hexagonal Mg$_4$Pt$_2$GaGe(11-20) surface (P-6m2), thickness t = 4.4 Å / r²SCAN / surface energy 1.11 J/m2
Mn3AlB4 (Pmmm), C substituting for B (8-fold site), 1 in 16 / GGA-PBEsol / density of states within about 0.4 eV of the Fermi level 0.547 states/eV per atom / spin polarisation near the Fermi level 17.30 % / net spin moment of the cell 9.212 μB / largest spin moment on one atom 1.626 μB